Computed values

formula; space group; system; theory; result
Nb2WCN2; P-6m2, hexagonal; -; PET-MAD-S 1.6 (machine-learned potential); bulk modulus B_0 273 GPa
HfTi2C; Cmmm, orthorhombic; neutral vacancy on the Hf sublattice, calculated in a cell of 36 atoms; DFT (PBEsol); average DOS within approximately ±0.4 eV of the Fermi level 0.927 states/eV per atom